Co1 Mn1 P1 (P-62m, hexagonal), Amm2 starting geometry / PBE (remark: doubtful: it includes the strain energy of another functional's geometry) / E − E(P-62m) 0.24 meV atom⁻¹
Na1 S1 (Pm-3m, cubic) / SevenNet-l3i5 (machine-learned potential) / E − E(P-62m) 385.5 meV atom⁻¹
RbO (F-43m) / rSCAN (remark: doubtful: it includes the strain energy of another functional's geometry) / E − E(P-62m) 845.0 meV atom⁻¹